LDA+SOC run on Cu5Hg2Ga [Fmmm, No. 69] finished: average DOS within approximately ±0.4 eV of the Fermi level = 0.235 states/eV per atom